With DFT-PBEsol, we obtain for the (010) surface of La2NiAgZn in P21/m (4.5 Å film) a density of states within about 0.2 eV of the Fermi level of 0.893 states/eV per atom.
With optPBE-vdW, we obtain for Ti2InN in P63/mmc a density of states within about 0.2 eV of the Fermi level of 0.571 states/eV per atom.
Calculations on the (110) face of TaNbCo in Fmmm, No. 69 (4.3 Å thick film) with SOGGA yield a density of states within about 0.2 eV of the Fermi level of 1.281 states/eV per atom.
Calculations on RhCo5Ni in R3m, No. 160 with DFT-r2SCAN yield a density of states within about 0.2 eV of the Fermi level of 0.885 states/eV per atom, a spin polarisation near the Fermi level of -67.70 % and a largest spin moment on one atom of 2.048 μB.
With DFT-HSE06, we obtain for the (10-10) face of Ca2PdAl3 in P6_3/mmc, No. 194 (9.7 Å thick film) a density of states within about 0.2 eV of the Fermi level of 0.380 states/eV per atom.
With DFT-r2SCAN, we obtain for ordered LaAs0.5Sb0.5 in P6_3/mmc, No. 194 a density of states within about 0.2 eV of the Fermi level of 0.084 states/eV per atom.
With DFT-PBEsol, we obtain for MoFe4 in I4/m a density of states within about 0.2 eV of the Fermi level of 0.732 states/eV per atom, a spin polarisation near the Fermi level of 8.90 % and a largest spin moment on one atom of 2.183 μB.
With DFT-HSE06, we obtain for AlNbC2 in R-3m, No. 166 a density of states within about 0.2 eV of the Fermi level of 0.120 states/eV per atom.
With MGGAC, we obtain for the (100) face of Sc3SeS2 in Immm, No. 71 (7.4 Å thick film) a density of states within about 0.2 eV of the Fermi level of 0.581 states/eV per atom.
Calculations on a 2D sheet of SnSi4C3Ge2 in Imm2, No. 44 (thickness of 2 layers) with r²SCAN+rVV10 (remark: doubtful: differences from other cells or methods may come from unequal k-meshes, smearings or other settings) yield a density of states within about 0.2 eV of the Fermi level of 0.150 states/eV per atom.
Calculations on the (110) face of MoCu in P4/mmm, No. 123 (9.1 Å thick film) with HISS yield a density of states within about 0.2 eV of the Fermi level of 0.646 states/eV per atom.
With r²SCAN+rVV10, we obtain for the (10-10) face of La3Rh2AgIn3 in P-62m, No. 189 (6.5 Å thick film) (remark: doubtful) a density of states within about 0.2 eV of the Fermi level of 0.654 states/eV per atom.
Calculations on a film with its surfaces parallel to the (111) planes of YbIn3 (thickness ~8 Å, Pb replacing the outermost In atoms) with DFT (LDA) (remark: doubtful) yield a density of states within about 0.2 eV of the Fermi level of 0.762 states/eV per atom.
Calculations on the (101) face of Mg2Rh3In in P4/mmm, No. 123 (11.9 Å thick film) with rev-vdW-DF2 yield a density of states within about 0.2 eV of the Fermi level of 0.577 states/eV per atom.
Calculations on MnCo4Al5 in P4/mmm, No. 123 with vdW-DF-C09 yield a density of states within about 0.2 eV of the Fermi level of 0.479 states/eV per atom, a spin polarisation near the Fermi level of -17.05 % and a largest spin moment on one atom of 1.856 μB.
With DFT-r2SCAN, we obtain for V2MoB4 in Immm, No. 71 a density of states within about 0.2 eV of the Fermi level of 0.377 states/eV per atom.
With LDA (VWN), we obtain for a film with its surfaces parallel to the (0001) planes of FeCo4 (thickness ≈ 8 Å, indexed as {111} in the underlying cubic cell) a density of states within about 0.2 eV of the Fermi level of 1.162 states/eV per atom, a spin polarisation near the Fermi level of -71.37 % and a largest spin moment on one atom of 2.555 μB.
Calculations on the (001) surface of Ca2RhN2 in I4/mmm (6.1 Å film) with HSEsol yield a density of states within about 0.2 eV of the Fermi level of 0.589 states/eV per atom.
Calculations on CrTiCN in P4mm, No. 99 with DFT-PBEsol yield a density of states within about 0.2 eV of the Fermi level of 0.422 states/eV per atom, a spin polarisation near the Fermi level of 16.93 %, a shear modulus (Hill average) of 170.7 GPa, a Young's modulus (Hill average) of 426.1 GPa, an elastic constant C11 of 516.7 GPa and an elastic constant C12 of 210.6 GPa.
Calculations on a film with its surfaces parallel to the (100) planes of RhPt2Zn (~8 Å slab cut parallel to {110} of the tetragonal parent structure, with Ir occupying the outermost Pt sites) with DFT-r2SCAN yield a density of states within about 0.2 eV of the Fermi level of 1.089 states/eV per atom.
Calculations on a film with its surfaces parallel to the (311) planes of PtAl2 (ca. 7 Å thick) with DFT-HSE06 yield a density of states within about 0.2 eV of the Fermi level of 0.435 states/eV per atom.
Calculations on the (110) face of Hf2VZn in P4/mmm, No. 123 (11.6 Å thick film) with DFT-PBEsol yield a density of states within about 0.2 eV of the Fermi level of 1.272 states/eV per atom.
With vdW-DF2, we obtain for V5Ir in Cmmm, No. 65 a density of states within about 0.2 eV of the Fermi level of 0.810 states/eV per atom.
Calculations on the (10-10) face of In6Sn in R-3, No. 148 (8.1 Å thick film) with MGGAC (remark: doubtful) yield a density of states within about 0.2 eV of the Fermi level of 0.349 states/eV per atom.